Task: estimate the r²SCAN result for Sn<sub>2</sub>Si<sub>2</sub>O<sub>7</sub> [No. 2].
Answer: mean Bader charge (Sn) 2.11 e, mean Bader charge (Si) 3.32 e and mean Bader charge (O) -1.55 e

Q: What does r²SCAN give for tetragonal ZrInBa2O6 [#123]?
A: The colour CIELAB (L*) is 26, the colour CIELAB (a*) is -7, the colour CIELAB (b*) is -12 and the colour CIELAB (C*) is 14.

Q: What does r2SCAN+rVV10 give for C<sub>22</sub>H<sub>22</sub>MnN<sub>8</sub>O<sub>6</sub>S<sub>2</sub> [No. 2]?
A: The mean Bader basin volume (Mn) is 10.2 Å³, the mean Bader basin volume (C) is 11.1 Å³, the mean Bader basin volume (O) is 16.9 Å³, the mean Bader basin volume (N) is 14.6 Å³, the mean Bader basin volume (H) is 5.5 Å³ and the mean Bader basin volume (S) is 5.1 Å³.

Q: What does r²SCAN give for IrCuGe4 [I4/mcm]?
A: The quadrupole coupling size (Ge) is 17.6 MHz and the highest NQR line (Ge) is 2.92 MHz.

Q: What does r2SCAN+rVV10 give for VSe<sub>2</sub> [No. 64]?
A: The largest spin moment within a sphere is 1.05 μB and the best other order less best altermagnet is -1.0 meV per magnetic atom.

Q: What does r2SCAN+rVV10 give for PuHgInSb [No. 47]?
A: The electrons per atom (filled shells, Sb 5p) is 3.3 and the band centre from the Fermi level (filled shells, Sb 5p) is -2.91 eV.

Q: What does r²SCAN give for Zr<sub>2</sub>Ni<sub>3</sub>AgAl<sub>2</sub> [No. 156]?
A: The interband ε2 (0.5 eV) is 42, the interband ε2 (0.75 eV) is 37, the interband ε2 (1 eV) is 26, the interband ε2 (1.25 eV) is 17, the interband ε2 (1.5 eV) is 14 and the interband ε2 (2 eV) is 17.

Task: estimate the r²SCAN result for LaY<sub>4</sub>Al<sub>2</sub> [No. 166].
Answer: field gradient Vzz (La) 6.41 ×10²¹ V/m², field gradient's asymmetry (La) 0.00, quadrupole coupling size (La) 31.9 MHz, highest NQR line (La) 6.84 MHz, field gradient Vzz (Al) -0.07 ×10²¹ V/m² and field gradient's asymmetry (Al) 0.00

Task: estimate the r²SCAN result for Sr<sub>2</sub>RhO<sub>4</sub> [No. 142].
Answer: log moment slope with log volume 0.07 and hydrostatic bulk modulus 137 GPa

Task: estimate the r2SCAN+U+rVV10 result for TlMnPdCl<sub>6</sub> [No. 1].
Answer: electrons per atom (filled shells, Tl 6s) 2.0, band centre from the valence band top (filled shells, Tl 6s) -3.31 eV, electrons per atom (filled shells, Tl 6p) 0.7, electrons per atom (filled shells, Mn 3d) 5.1, band centre from the valence band top (filled shells, Mn 3d) -4.10 eV and electrons per atom (filled shells, Pd 4d) 8.8

Q: What does r²SCAN give for Zn<sub>2</sub>SiO<sub>4</sub> [No. 62] (remark: elastically unstable)?
A: The elastic constant (C11) is 193 GPa, the elastic constant (C12) is 113 GPa, the elastic constant (C13) is 93.5 GPa, the elastic constant (C22) is 247 GPa, the elastic constant (C23) is 105 GPa and the elastic constant (C33) is 312 GPa.

Q: What does r²SCAN give for Ho2Rh3Sn5 [Cmc21]?
A: The mean Bader basin volume (Ho) is 16.7 Å³, the mean Bader basin volume (Rh) is 21.8 Å³ and the mean Bader basin volume (Sn) is 21.9 Å³.

Q: What does r²SCAN give for Mg<sub>2</sub>NiIn<sub>8</sub> [No. 123]?
A: The interband ε2 (3 eV) is 7.9 and the interband ε2 (5 eV) is 1.9.

Task: estimate the r²SCAN result for MgZr<sub>2</sub>Ru<sub>5</sub>B<sub>2</sub> [No. 127].
Answer: plasma frequency 3.27 eV, rms Fermi velocity 2.70 ×10⁵ m/s, resistivity times mean free path 13.9 ×10⁻¹⁶ Ω m², lowest plasma frequency 2.40 eV, highest plasma frequency 4.53 eV and resistivity times mean free path along best axis 8.33 ×10⁻¹⁶ Ω m²

Task: estimate the r²SCAN result for Ga<sub>2</sub>Si<sub>2</sub>O<sub>7</sub> [No. 14].
Answer: electrons per atom (filled shells, Ga 4s) 0.5, band centre from the valence band top (filled shells, Ga 4s) -6.04 eV, electrons per atom (filled shells, Ga 4p) 0.7, band centre from the valence band top (filled shells, Ga 4p) -3.79 eV, electrons per atom (filled shells, Si 3p) 0.9 and band centre from the valence band top (filled shells, Si 3p) -4.28 eV

Q: What does r²SCAN give for MgAuIn [No. 189]?
A: The interband ε2 (3 eV) is 12 and the interband ε2 (5 eV) is 2.9.

Q: What does r2SCAN+rVV10 give for Na<sub>2</sub>UO<sub>2</sub>Cl<sub>4</sub> [No. 12]?
A: The field gradient Vzz (O) is 0.92 ×10²¹ V/m², the field gradient's asymmetry (O) is 0.05, the quadrupole coupling size (O) is 0.567 MHz, the highest NQR line (O) is 0.170 MHz, the field gradient Vzz (Cl) is -5.77 ×10²¹ V/m² and the field gradient's asymmetry (Cl) is 0.85.

Task: estimate the r2SCAN+rVV10 result for Sc<sub>6</sub>BiSb<sub>5</sub> [No. 12].
Answer: mean Bader charge (Sc) 1.57 e, mean Bader charge (Bi) -1.47 e and mean Bader charge (Sb) -1.60 e

Task: estimate the r²SCAN result for HfTiAl<sub>2</sub> [No. 123].
Answer: bulk modulus 114 GPa

Q: What does r²SCAN give for ErWO4Cl [C2/m] (remark: 4f levels left out)?
A: The computed least direct gap slope with log volume is -0.86 eV and the hydrostatic bulk modulus is 80.2 GPa.

Task: estimate the r2SCAN+U+rVV10 result for MnScInBr<sub>6</sub> [No. 149].
Answer: mean Bader charge (Mn) 1.36 e, mean Bader charge (Sc) 1.92 e, mean Bader charge (In) 0.79 e and mean Bader charge (Br) -0.68 e

Task: estimate the HSE result for LiBa<sub>3</sub>IrO<sub>6</sub> [No. 15].
Answer: computed band gap 1.65 eV

Q: What does HSE give for RbK3Ag2As2 [Pm]?
A: The computed band gap is 1.79 eV.

Task: estimate the r2SCAN+U result for Al4Cr2O9 [P-3c1].
Answer: energy above hull 16 meV/atom and density 4.42 g/cm³